{"formula": "the reaction Mo(PF3)2* → Mo(PF3)* + PF3* on Mo(110)", "xc": "harmonic transition-state theory on optB88-vdW//rev-vdW-DF2", "remark": "the same calculation in rev-vdW-DF2 missed its lab check on barriers; only an estimate, as no saddle converged", "log10 k_fwd (s⁻¹) at 200 °C": 8.3, "log10 k_fwd (s⁻¹) at 300 °C": 9.0, "log10 k_fwd (s⁻¹) at 400 °C": 9.5, "log10 of the reverse rate constant in s⁻¹ at 300 °C, per site at unit coverages": 12.1}
{"formula": "isolated slab with 2 metal-atom layers built from bulk P21/c ZrO₂ in the (001) orientation", "case": "double-sided H₂O adsorption, 2 per side per 27 Å² cell", "xc": "one-shot HSE06 on r²SCAN+rVV10 orbitals and geometries", "remark": "not checked against measurements", "total energy referenced to the bulk monoclinic (P21/c) crystal and isolated H₂O molecules at T = 0 K [meV per cation]": 24.3}
{"formula": "α-cristobalite SiO2(101) with 4.9 single silanols per nm²", "case": "Hf atom (in C6H20HfN3O3Zr; bonded to 2 O and 3 N) of the adsorbed product of the step Zr-O-H* + Hf(NMe2)4 → Zr-O-Hf(NMe2)3* + HNMe2 (earlier: ZrCl4 binds at O-H and loses Cl as HCl, then H2O replaces the grafted group's Cl with OH, releasing HCl (three times)), coverage 0.61 per nm²", "xc": "HSE06 ΔSCF on r²SCAN+rVV10 geometries", "remark": "not checked against measurements; the product may have lower forms; less sure for a transition metal in a compound", "shift of the Hf 4f7/2 core-electron binding energy (CEBE) from that of Hf bonded to 4 N in an isolated Hf(NMe2)4 molecule [eV]": 0.59}
{"formula": "SnS-structured monolayer SnSe", "case": "subjected to -4% biaxial strain, after structural optimization of a polar input geometry", "xc": "r²SCAN+rVV10", "remark": "not checked against measurements", "normal component of the 2D stress tensor along armchair (tension-positive convention) [N/m]": -1.37, "2D normal stress along the zigzag axis (tension positive, compression negative) [N/m]": -2.29}
{"formula": "substitutional Mo on one Si site 0.4 Å below the Si-terminated TaSi₂(10-12) surface", "xc": "BEEF-vdW on rescaled rev-vdW-DF2 geometries", "remark": "the same calculation in rev-vdW-DF2 missed its lab check on pure metals", "Mo-for-Si substitution energy vs. solid molybdenum and silicon [eV]": 2.07, "segregation energy relative to the equivalent site 4.2 Å below the surface (negative if this site is favored) [eV]": -0.04}
{"formula": "otherwise clean Al₀.₂₅Ga₀.₇₅N(10-10) surface", "case": "reaction NH3(g) + CH3* → NH2* + CH4(g) (exchange with a surface group; the molecule's H atom bonds to the surface group's C atom, and the rest of the molecule stays on the surface) at a surface Ga atom, H bonded to a neighbouring N, A = 1.29 nm² per cell", "xc": "RPBE//r²SCAN+rVV10", "remark": "not checked against measurements; one random arrangement of the alloy", "energy of adsorption before reaction, with negative values for bound states [eV]": -0.99, "reaction energy ΔE, separated reactants → separated products [eV]": -0.41, "reaction energy ΔE, separated reactants → adsorbed products (before desorption) [eV]": -0.26, "desorption energy E_des (gaseous product) [eV]": -0.15}
{"formula": "amorphous In-Ga oxide (In:Ga = 1:5)", "case": "In atom (bonded to 6 O; 2.48 Å from the defect) at interstitial H (charge +1; as a hydroxyl; nearest metals Ga at 2.4 Å, Ga at 2.5 Å, In at 2.5 Å, Ga at 2.8 Å and Ga at 2.9 Å)", "xc": "DFT (r2SCAN)", "remark": "such values missed their lab check, which had only other elements; a learned potential made the glass", "C_Q (e²qQ/h) of ¹¹⁵In [MHz]": -160, "EFG tensor asymmetry": 0.57}
{"formula": "SiF(CH3)3 adsorbed on Ru(0001)", "xc": "r²SCAN+rVV10//rev-vdW-DF2", "remark": "the same calculation in rev-vdW-DF2 missed its lab check", "adsorption energy (negative values indicate binding) [eV]": -0.66, "formation energy referenced to gas-phase CH₄, SiH₄, HF and H₂ [eV]": -1.40}